{"formula": "bare TiN(100) surface", "case": "reaction [C4H10O3P]* + Ru(dmbd)(CO)3 → [C4H10O3P]Ru(dmbd)(CO)2* + CO (Ru(dmbd)(CO)3 = tricarbonyl(2,3-dimethylbutadiene)ruthenium) at a full inhibitor layer of butylphosphonic acid (bound by BuPO3H2 → PC4H10O3* + ½ H2; 5.6 per nm²), surface cell area 1.78 nm²", "xc": "optB88-vdW//r²SCAN+rVV10", "remark": "not checked against measurements; from a constrained structure, not a true saddle", "transition-state energy (relative to the separated reactants) [eV]": 6.95, "activation barrier (from the adsorbed state) [eV]": 7.56}
{"formula": "Rh", "sg": "Fm-3m", "case": "B interstitial at the 1/2⟨110⟩ edge dislocation, 1/2⟨110⟩(111) slip system, dislocation line along ⟨112⟩, one defect every 9.3 Å along the dislocation", "xc": "DFT (PBEsol)", "distance from B to its nearest atom (at the core) [Å]": 2.02, "Löwdin charge of B (at the core) [e]": -0.69, "distance of its best site from the core's centre [Å]": 5.0, "excess Voronoi volume of its best site in the clean core [%]": 5.6}
{"formula": "bare Cu(111)", "case": "ordered monolayer of the sulfonic acid C4H10O3S (R-SO3H → RSO3* + ½ H2, R = butyl), 3.64 molecules per nm², 1 per cell", "xc": "r²SCAN+rVV10 on rev-vdW-DF2 geometries", "remark": "this kind of calculation missed its lab check; such changes were mostly too negative", "change in work function on coating [eV]": -0.03}
{"formula": "hydrogenated amorphous silicon carbide (SiC:H) with 42% H (modelled as Si40C44H60)", "case": "reaction Si-H + HCl → Si-Cl + H2 of one molecule with one Si-H bond, at one 1.51 Å bond picked as typical, with the attacked Si bonded to 1 H and 3 C, and the leaving H to 1 Si", "xc": "PBE0-D3(BJ) on r²SCAN+rVV10 geometries", "remark": "the glass is a bond-switching model", "calculated gap of the cell at Γ (before the molecule comes) [eV]": 4.57, "calculated gap of the cell at Γ (with the molecule beside it, before it reacts) [eV]": 4.55, "calculated gap of the cell at Γ (at the transition state) [eV]": 4.13, "calculated gap of the cell at Γ (in the product) [eV]": 4.54}